{"formula": "low-density a-InGaZnO4 (ρ = 5.53 g/cm³)", "case": "In atom (with a share of the trapped electrons; neighbours O at 2.11, 2.17, 2.21 and 2.54 Å; nearest metal Zn at 2.73 Å; 1.75 Å from the defect) at an O vacancy holding one H (charge -1; as H on metal; the missing O was bonded to 3 In and 1 Ga; nearest metals Zn at 1.4 Å, In at 1.8 Å, In at 2.3 Å, Ga at 3.0 Å and Ga at 3.5 Å)", "xc": "r2SCAN ΔSCF", "remark": "not checked against measurements; a learned potential made the glass; metals trap two of the electrons, and in HSE06 such forms are almost never as stable as charge +1; includes a lasting rearrangement of the glass; without the cell's charged background, about 0.2 eV higher per unit of positive charge", "indium 3d core-level binding energy minus its mean value in the film without defects [eV]": -0.18}
{"formula": "As substituting for Si at the coincidence interface of C54 TiSi2(001) with Si-terminated 3C-SiC(111)", "case": "one solute atom in 0.59 nm², cells matched 3:7 at the surfaces, in-plane twist 10.7°, SiC strains 1.6% and 1%, abc setting ordered shortest to longest", "xc": "RPBE", "remark": "the same calculation in r2SCAN missed its lab check; an idealized interface, with no sites tried inside the SiC; includes a transfer of charge that parted faces wouldn't have", "Rice-Wang change in work of separation per solute atom, solute on the SiC fracture surface (negative if embrittling) [eV]": -0.74}
{"formula": "β-Si3N4", "sg": "P63/m", "case": "interstitial Pt, with the pure elements as reservoirs", "xc": "r2SCAN with HSE06 band edges", "remark": "a lower state may be missing; not checked against measurements", "defect formation energy with EF halfway between the VBM and CBM [eV]": 4.50, "most stable charge state with the Fermi level at midgap [e]": 0.00}
{"formula": "IrCl3 adsorbed on Si-terminated IrSi(011) (axes b < a < c)", "xc": "detailed balance with unit sticking on RPBE//rev-vdW-DF2", "remark": "the same calculation in rev-vdW-DF2 missed its lab check on binding energies; a bond is so stretched that an adsorbate may be little more than its pieces; some starts fell apart, so it may be short-lived", "log10 of the rate constant for desorption in s⁻¹ at 200 °C": -16.8, "log10 of the rate constant for desorption in s⁻¹ at 300 °C": -10.8, "log10 of the rate constant for desorption in s⁻¹ at 400 °C": -6.6}
{"formula": "decomposition of *CCHCH2CCCHCHC to *CCH2CHC and *CCHCHC on CN-modified Ru(0001) (CN coverage 2.0 nm⁻²)", "case": "surface cell area 1.02 nm²", "xc": "rev-vdW-DF2", "remark": "close to its periodic image, so may depend on the cell's size", "d(C–C) at the saddle point for the bond being cleaved [Å]": 1.90, "modulus of the imaginary harmonic frequency of the transition structure on a rigid slab [cm-1]": 539, "net adsorbate charge at the transition state from Bader analysis [e]": -1.58, "zero-point energy correction to the forward activation energy [eV]": -0.07}
{"formula": "OH-terminated amorphous HfO2 (6.7 OH nm⁻²)", "case": "reaction Hf(OtBu)4 → Hf(OtBu)3* + OtBu* (Hf(OtBu)4 = tetrakis(tert-butoxo)hafnium), 2.39 nm² supercell", "xc": "optB88-vdW//r2SCAN+rVV10", "remark": "r2SCAN+rVV10 missed its lab check on barriers; a higher saddle may lie on the way; an approximate top, which may be no true saddle; one patch of a glass that a learned potential made", "transition-state energy relative to the adsorbed state [eV]": 0.90, "ΔE‡ relative to the separated reactants [eV]": -1.54}
{"formula": "formation of a rearranged RuH3⁺ ion via e⁻ + RuH4 → RuH3⁺ + H + 2e⁻ in the gas phase", "xc": "CCSD(T)//ωB97X-D3(BJ)", "remark": "not checked against measurements", "thermodynamic threshold energy at 0 K [eV]": 10.78}
{"formula": "gas-phase reaction FeF → Fe + F", "xc": "ωB97M-V//PBE0-D3(BJ)", "remark": "a ground state's spin is unsure", "bond dissociation enthalpy at 298 K [kJ/mol]": 437.8, "Gibbs energy change on reaction at 298 K and 1 bar [kJ/mol]": 409, "Gibbs energy change on reaction at 500 K and 1 bar [kJ/mol]": 388, "Gibbs energy change on reaction at 700 K and 1 bar [kJ/mol]": 368}
{"formula": "fifth transition state in the aqueous cleavage of the Si-O bond of Si(OH)3-OSn(OH)3 (a cluster model of a silicate of Sn) by H3PO4", "case": "3 further explicit waters, etchant at 1 mol/L, associative path; at this point: Si-O breaks", "xc": "B3LYP-D4/C-PCM", "Si–O(leaving group) distance [Å]": 2.227, "absolute value of the imaginary frequency [cm-1]": 97}
{"formula": "clean (110) facet of Mo", "case": "reaction Mo(NtBu)2(NMe2)2 → Mo(NtBu)2(NMe2)* + NMe2* (Mo(NtBu)2(NMe2)2 = bis(tert-butylimido)bis(dimethylamido)molybdenum) at a full inhibitor layer of pyridine (bound by pyridine → C5H4N* + ½ H2; 4.6 per nm²), less one molecule per cell,, 1.54 nm² supercell", "xc": "rev-vdW-DF2//r2SCAN+rVV10", "remark": "not checked against measurements; from a constrained structure, not a true saddle; the top may be a constrained point on the way into the layer", "ΔE‡ relative to the separated reactants [eV]": 1.66, "transition-state destabilization by the inhibitor (positive if raised), inhibited minus uninhibited surface at their respective best sites [eV]": 5.67}
{"formula": "gaseous MoBr2(CO)⁻", "case": "anion of: dibromo(carbonyl)molybdenum", "xc": "ωB97M-V//ωB97X-D3(BJ)", "spin degeneracy of the electronic ground state": 4}
{"formula": "wurtzite AlN with a La cation site fraction of 16.7% and every dopant column along c fully occupied", "case": "mechanically free, Al40La8N48 cell, lowest of the unconstrained pathways found for reversing the polarization of 48 formula units", "xc": "HSE06 on r2SCAN+rVV10 geometries", "theoretical band gap (at the transition state) [eV]": 3.5}